Computed values

With DFT (LDA), we obtain for a perovskite (BaZrO₃)_8 cell with N occupying 1 and F occupying 1 of the O positions (lowest-energy ordering among those sampled, stress-free, SG Pmm2, pseudocubic lattice parameters ordered a ≤ b ≤ c) (remark: not checked against measurements; its symmetry isn't settled; includes local shifts around the defects) an average polar shift of Zr in the a direction of 0.006 Å, an avg. Zr polar shift ∥ b of 0.000 Å, a mean polar off-centring of zirconium along the c axis of 0.000 Å and an ionic dipole moment per unit volume from formal charges of 0.9 μC/cm².
With r2SCAN+rVV10, we obtain for the 8-formula-unit perovskite BaZrO₃ cell containing 1 Ba in place of Zr and 1 vacant O site (zero-stress geometry in P1, lowest-energy atomic arrangement found, axes chosen so that a_pc ≤ b_pc ≤ c_pc) (remark: not checked against measurements; includes local shifts around the defects) an average polar shift of Zr in the a direction of 0.108 Å, an avg. Zr polar shift ∥ b of 0.020 Å and a mean polar off-centring of zirconium along the c axis of 0.006 Å.
Calculations on SrZrO₃ perovskite (1 Zr_Sr + 1 Sr vacancy per 8 f.u.) (lowest-energy ordering among those sampled, stress-free, SG Pmm2, pseudocubic lattice parameters ordered a ≤ b ≤ c) with DFT-PBEsol (remark: not checked against measurements; includes local shifts around the defects) yield an average polar shift of Zr in the a direction of 0.000 Å, an avg. Zr polar shift ∥ b of 0.000 Å and a mean polar off-centring of zirconium along the c axis of 0.099 Å.
With DFT-PBEsol, we obtain for Ba-site-substituted BaZrO₃ in the perovskite structure (1 Cd per 8 f.u.) (no residual stress, S.G. Pm, a ≤ b ≤ c in the pseudocubic frame) (remark: not checked against measurements; includes local shifts around the defects) an average polar shift of Zr in the a direction of 0.000 Å, an avg. Zr polar shift ∥ b of 0.022 Å and a mean polar off-centring of zirconium along the c axis of 0.046 Å.
With r2SCAN+rVV10, we obtain for a perovskite (SrZrO₃)_8 cell with La occupying 1 and Na occupying 1 of the Sr positions (configuration: lowest-energy found, stress: none, space group: Pm, axes: pseudocubic (a ≤ b ≤ c)) (remark: not checked against measurements; includes local shifts around the defects) an average polar shift of Zr in the a direction of 0.010 Å, an avg. Zr polar shift ∥ b of 0.000 Å and a mean polar off-centring of zirconium along the c axis of 0.025 Å.